DFT results

| formula | space group | system | theory | result | lab value |
|---|---|---|---|---|---|
| monoclinic Ge3In2N4 | C2/m | no spin | r²SCAN | ρ 6.12 g/cm³; atomisation energy per atom 4.02 eV atom⁻¹; electronic density of states at the Fermi level N(EF) 0.139 per eV per atom | - |
| monoclinic Al3S6Y | C2/c | - | r²SCAN | ρ 2.95 g/cm³; formation energy ΔEcp relative to the most competing phases 24 meV atom⁻¹; atomisation energy per atom 4.78 eV atom⁻¹ | - |
| hexagonal O5Sn3Te | P-62m | - | r2SCAN+rVV10 | ρ 5.03 g/cm³; formation energy ΔEcp relative to the most competing phases 307 meV atom⁻¹; atomisation energy per atom 4.37 eV atom⁻¹ | - |
| monoclinic S | C2/c | - | r2SCAN+D4 | ρ 2.05 g/cm³; formation energy ΔEcp relative to the most competing phases 50 meV atom⁻¹ | S (rhombic α, Fddd): density 2.07 g/cm³ (293 K) |